RPBE//r²SCAN+rVV10 predicts that the reaction C4H11O3Si* + H2 → Si(nBu)(OH)3 + H* at a full inhibitor layer of butyltrihydroxysilane (bound by Si(nBu)(OH)3 → SiC4H11O3* + ½ H2; 5.1 per nm²) on clean (0001) facet of Ru (1.57 nm² cell) (remark: r2SCAN+rVV10 missed its lab check on layers' densities and losses) has an energy barrier with respect to the adsorbed state of 0.63 eV and a transition-state level, with the zero of energy at the separated reactants of 0.99 eV.